Calculated properties

| crystal | space group | functional | energy of formation [eV per atom] |
|---|---|---|---|
| NpBe2Si2 | C2/m | r²SCAN | -0.33 |